Calculations on a C atom (in C2H2; bonded to H and C, and to Si of the surface) of reacted C2H2 (turned into C2H3O (with OH from the slab, on Si)) on hydroxylated α-cristobalite SiO2(101) (single silanols, 4.9 OH/nm²) (coverage 0.61 per nm²) with HSE06 ΔSCF on r2SCAN+rVV10 geometries (remark: its lab check passed, but had no case like this; other products may be lower) yield a C 1s BE (vs. E_vac of the adsorbate-free surface, one-point calibration to experiment) of 289.63 eV.

With r2SCAN+rVV10, we obtain for a Cl atom (bonded to Al, and to Rh of the surface; one of 2 alike) of intact adsorbed AlCl3 on bare (111)-oriented rhodium surface (coverage 1.01 per nm²) (remark: at best metastable, as a reacted form is lower) a bonded Cl–Al distance of 2.24 angstrom, a Cl–Rh bond length to the surface of 2.43 angstrom and a vertical distance above the highest heavy atom of the adsorbate-free surface of 2.5 angstrom.

Calculations on Ni(H2O)6²⁺ (aq) (octahedral, triplet) with ωB97M-V/SMD//B3LYP-D4 with no outer waters yield a net atomic charge of nickel from intrinsic atomic orbitals of 1.42 e, a mean IAO charge of the aqua ligands of 0.10 e, an IAO partial charge of the most positively charged hydrogen atom of 0.436 e and a spin population at the Ni center of 1.78.

Calculations on the gas-phase dissociative ionization e⁻ + TiCl(NH2) → TiCl⁺ + NH2 + 2 e⁻ with CCSD(T)//ωB97X-D3(BJ) (remark: not checked against measurements) yield a thermodynamic energy threshold E_thr at 0 K of 11.20 eV.